Within SCAN, rhombohedral MgSiN2 (R3m, no. 160) (under biaxial strain of +1.5% in the (0001) plane) is found to have an energy relative to the unstrained cell of 6.088 meV/atom and a mean in-plane stress, positive in tension of 5.925 GPa.